- the reaction HCOOH* → COOH* + H* on Mo(110) precovered with 1.7 (CH3)3CN per nm², 1.75 nm² cell: optB88-vdW//rev-vdW-DF2 (remark: the same calculation in rev-vdW-DF2 missed its lab check on clean surfaces' barriers) activation barrier from the adsorbed reactant 0.43 eV, reverse activation barrier from the separately adsorbed products 0.89 eV
- reaction Sc(Me-amd)Cp2* → Sc(cyclo[CCHCHCHCH])(Me-amd)(Cp)* + H* on Al/Sc-terminated Al3Sc(111) precovered with 3.4 C2H5 per nm², 2.03 nm² cell, Me-amd: N,N'-dimethylacetamidinate: optB88-vdW//rev-vdW-DF2 (remark: the same calculation in rev-vdW-DF2 missed its lab check on clean surfaces' barriers) activation barrier from the adsorbed reactant 1.43 eV, energy of the transition state relative to the gas-phase reactant 0.34 eV
- SiF₃N(CH₃)₂* → N(CH₃)₂* + SiF₃* on the Ni/Si-terminated NiSi(010) surface (b < a < c): rev-vdW-DF2 (remark: this method missed its lab check) activation barrier from the adsorbed reactant 0.20 eV, energy of the transition state relative to the gas-phase reactant -0.36 eV
- polar Pca2₁ phase of Hf₀.₅Zr₀.₅O₂ with 6.25 cat.% Gd and compensating vacancies on 1.56% of O sites, ε = +2% (biaxial), (001) film, Hf₁₅Zr₁₅Gd₂O₆₃ SQS supercell, uniform P reversal, spacer and polar layers trading places: HSE06 on r²SCAN+rVV10 geometries (remark: not checked against measurements; the path passes a structure below both polar states; probably an upper bound; may be too low, as this method's own top may lie elsewhere) switching barrier 6.6 meV per formula unit
- BCl3 adsorbed on bare WC(0001), ending in W, coverage 1.14 per nm², reacted: split into BCl2 (on W) and Cl (on W), 1 B-Cl bond opened: vdW-DF2 (remark: the same calculation in r2SCAN+rVV10 missed its lab check; other products may be lower) reactive adsorption energy from the gas (negative if exothermic) -2.01 eV
- zircon (ZrSiO₄), Zr vacancy defect, charge -1, spin 1/2, about C1 symmetry, nucleus: Si with 4 O at 1.58 to 1.66 Å, 3.25 Å from the atom with the most spin: r²SCAN on HSE06 geometries (remark: this charge is never the stable one; the state is in doubt; the isotropic part lacks core polarization) isotropic ²⁹Si hyperfine coupling a 2.02 MHz, axial ²⁹Si hyperfine coupling b (A∥ = a + 2b) -0.31 MHz
- monoclinic HfO₂ (P2₁/c), Nb on the Hf site paired with La on the Hf site, charge +1, spin 1/2, about C1 symmetry, nucleus: O with 2 Hf at 2.04 to 2.09 Å, 1 O at 2.09 Å and 1 La at 2.35 Å, 2.09 Å from the atom with the most spin: HSE06 isotropic ¹⁷O hyperfine coupling a -57.9 MHz, axial ¹⁷O hyperfine coupling b (A∥ = a + 2b) -77.9 MHz, quadrupole coupling eQVzz/h of ¹⁷O -7.70 MHz, field-gradient asymmetry η 0.34, net spin on the atom (in its Voronoi cell) 0.468 electrons, net s spin on the atom (in its PAW sphere) 0.010 electrons
- ordered Hf₀.₅Zr₀.₅O₂ (Pc), Y on the Zr site paired with Y on the Zr site, 0 charge state, polar o-phase, Hf and Zr ordered on alternate (001) planes: r2SCAN (remark: such values missed their lab check) initial-state O 1s binding-energy shift from the perfect crystal (one atom 3.1 Å from the defect's centre, the lower in value of 2 sorts there) -0.46 eV, initial-state O 1s binding-energy shift from the perfect crystal (one atom 3.1 Å from the defect's centre, the higher in value of 2 sorts there) -0.09 eV, initial-state O 1s binding-energy shift from the perfect crystal (one atom 3.3 Å from the defect's centre) -0.39 eV, initial-state O 1s binding-energy shift from the perfect crystal (one atom 3.7 Å from the defect's centre) 0.10 eV, initial-state O 1s binding-energy shift from the perfect crystal (one atom 3.9 Å from the defect's centre) -0.31 eV, initial-state O 1s binding-energy shift from the perfect crystal (one atom 4.0 Å from the defect's centre, the 3rd highest in value of 3 sorts there) -0.31 eV